Simulation summary

Hf2NiRh5 (Pbam) by r²SCAN => mean atoms-in-molecules (AIM) charge on Hf 1.76 e, mean atoms-in-molecules (AIM) charge on Ni -0.24 e, mean atoms-in-molecules (AIM) charge on Rh -0.66 e
Y2Ni2Ga (C2/c) by r²SCAN => mean atoms-in-molecules (AIM) charge on Y 1.53 e, mean atoms-in-molecules (AIM) charge on Ni -1.13 e, mean atoms-in-molecules (AIM) charge on Ga -0.80 e
Co5Ni (C2/m) by r²SCAN => mean atoms-in-molecules (AIM) charge on Co 0.04 e, mean atoms-in-molecules (AIM) charge on Ni -0.20 e
Pd5Al3 (Pbam) by r²SCAN => mean atoms-in-molecules (AIM) charge on Pd -1.12 e, mean atoms-in-molecules (AIM) charge on Al 1.86 e